* the reaction NbCp(CO)2* → Nb(CO)2* + (Cp)* on Si-terminated NbSi2(10-12): optB88-vdW//rev-vdW-DF2 (remark: this method puts whole depositions too far uphill) energy change of the surface reaction, each species adsorbed on its own 1.10 eV
* the first transition state in the aqueous cleavage of the Ge-Si bond of Ge(OSiH3)(SiH3)2-SiH3 (a cluster model of SiGe under its native oxide) by OH⁻, 3 further explicit waters, etchant at 1 mol/L, associative path; at this point: Ge-O forms and H transfer: B3LYP-D4/C-PCM d(Ge–Si) for the bond to the leaving group 2.391 angstrom, magnitude of the imaginary frequency ν‡ 325 cm⁻¹, germanium–oxygen separation along the forming bond 2.644 angstrom, angle between the forming bond and the leaving-group bond 77 °
* aqueous-phase conversion of [Cr(H₂O)₆]³⁺ to [Cr(C₂H₈N₂)(H₂O)₄]³⁺ by uptake of neutral C₂H₈N₂ and loss of 2 H₂O, ligand, in any protonation state: ethylenediamine: r²SCAN-D4/SMD//B3LYP-D4 with 12 explicit outer waters (remark: the same calculation in ωB97M-V/SMD missed its lab check; the method's mean absolute error on like measurements is 1.9 log units; a structure keeps a stray imaginary mode) log10 of the stability constant at 25 °C 10.1
* clean Ru(0001) surface, reaction [C5HF6O2]* + RuO4 → [C5HF6O2]O2RuO2* at a full inhibitor layer of hexafluoroacetylacetone (enol) (bound by Hhfac → C5HO2F6* + ½ H2; 2.5 per nm²), surface cell area 1.57 nm²: r²SCAN+rVV10 smaller reactive C-O separation at the transition state 1.47 angstrom, TS C···O distance, longer reacting contact 2.40 angstrom
* regular network Si-O bond near the interface of a-SiO₂ with an a-La₂O₃ overlayer, 2.7 Å into the amorphous SiO2 from interface 1, total charge 0, reaction: Si-O + H2O → Si-OH + H-O: HISS (remark: one path at one site in one model; not checked against measurements) energy of reaction (final minus initial state) -1.81 eV
* aqueous SiH(SiH₃)₂–Br + F⁻ reaction (Si–Br scission, cluster model of Si after halogen etching), extra explicit waters: 3, etchant: 1 M, mechanism: associative: B3LYP-D4/C-PCM (remark: this method missed its lab check; rough, as its top isn't a saddle) Gibbs free energy increase at 25 °C between the two points that define the ωB97M-V barrier 39.6 kJ mol⁻¹
* OH-terminated amorphous HfO₂ (6.7 OH nm⁻²), reaction O-H* + HfCp(NMe2)3 → O-Hf(C5H5)(NMe2)2* + HNMe2 (HfCp(NMe2)3 = (cyclopentadienyl)tris(dimethylamido)hafnium) at a full inhibitor layer of butylamine (bound by BuNH2 + OH* → C4H10N* + H2O; 4.2 per nm²), less one molecule per cell,, 1.19 nm² slab cell, gas phase at 10 Pa: transition-state theory on r²SCAN+rVV10 (remark: not checked against measurements; a surface atom is drawn up, over an unknown barrier; from a constrained structure, not a true saddle; one patch of a glass that a learned potential made; the separated products may be too high; the top may be a constrained point on the way into the layer; with estimated vibrations) log10 of the net turnover frequency in s⁻¹ at 150 °C, neglecting competing reactions -15.7, log10 of the net turnover frequency in s⁻¹ at 250 °C, neglecting competing reactions -14.1, log10 of the net turnover frequency in s⁻¹ at 350 °C, neglecting competing reactions -13.0
* V_O-2H complex in a-InGaZnO with In:Ga:Zn = 10:1:1, site average: HISS (remark: a learned potential made the glass; not checked against measurements) trap depth E_c − E_t (2+/0) -0.69 eV, position of the +2/0 charge-state transition below the conduction band bottom, once each charge state has taken any downhill hop -0.61 eV
* a-InGaZnO (In:Ga:Zn = 1:1:2), Zn atom (neighbours O at 1.95, 1.98 and 2.07 Å; H at 1.58 Å; nearest metal Zn at 2.81 Å; 1.58 Å from the defect) at an O vacancy holding one H (charge -1; as H on metal; the missing O was bonded to 1 In and 2 Zn; nearest metals Zn at 1.6 Å, Zn at 1.9 Å, In at 2.0 Å, Zn at 3.0 Å and Zn at 3.1 Å): r²SCAN (remark: such values missed their lab check; a learned potential made the glass; it may ionize in a larger cell; metals trap two of the electrons, and in HSE06 such forms are almost never as stable as charge +1) ⁶⁷Zn NMR quadrupolar coupling parameter C_Q -24.2 MHz, EFG asymmetry parameter η 0.63
* dissociative electron capture by gaseous LaOBr to give LaBr + O⁻: CCSD(T)//ωB97X-D3(BJ) (remark: not checked against measurements; a ground state's spin is unsure) thermochemical threshold E_th(0 K) 6.38 eV
* binding of Br⁻ to [AuBr(H₂O)₃]²⁺ in aqueous solution to form [AuBr₂(H₂O)₂]⁺ and H₂O: ωB97M-V/SMD//B3LYP-D4 with 12 explicit outer waters plus a DLPNO-CCSD(T) correction found without them (remark: the same calculation in ωB97M-V/SMD missed its lab check; the method's mean absolute error on like measurements is 2.3 log units) log10 of the stability constant at 25 °C 10.2
* gas-phase reaction SiCl2(PMe3) → SiCl2 + PMe3: a collision-limit estimate on PBE0-D3(BJ) (remark: not checked against measurements) upper bound on log10(k∞/s⁻¹) at 200 °C 4.3, upper bound on log10(k∞/s⁻¹) at 300 °C 6.7, upper bound on log10(k∞/s⁻¹) at 400 °C 8.3